Calculated properties

| Crystal | Space group | Case | Method | Net moment [μB/atom] |
|---|---|---|---|---|
| Co3Pd2 | I4/mmm | (110) surface, 7.4 Å film | PBE | 1.25 |
| ZrTiCrN3 | Imm2 | (010) facet, 8.8 Å thin film | r²SCAN | 0.40 |